NiRhAl2 [R3m]; HSE12s+SOC; computed band gap: 0.00 eV
CuIn [P6_3/mmc], -3% [1-100] uniaxial strain; DFT-HSE06; computed band gap: 0.00 eV
In2PdNi [P4/mmm], +2.25% shear strain between [001] and [100]; DFT (LDA); computed band gap: 0.00 eV
Mg2La2Pd [I4/mmm], +3% (001) biaxial strain; HSEsol; computed band gap: 0.00 eV
MgSbO2F [P21/m], -1% uniaxial strain along [001]; DFT-HSE06; computed band gap: 4.36 eV
TaSc2Ru3 [P4/mmm], on the lattice of TaTi2Ru3; vdW-DF3-opt1; computed band gap: 0.00 eV
LaScGa2 [P4/mmm]; WC; computed band gap: 0.00 eV
ordered CdS0.6Se0.4 [I-4m2], -2% [001] uniaxial strain; DFT-HSE06; computed band gap: 1.78 eV
MoN2F4 [P-1], at 2 GPa; N12-SX; computed band gap: 2.02 eV
MgBeSn2P2As2 [P1]; DD-r2SCANH; computed band gap: 1.60 eV
Zn5S3Te2 [Imm2]; DFT-HSE06; computed band gap: 1.74 eV
Li2LaBiTe4 [P2/m]; rMS-RPBEl; computed band gap: 1.20 eV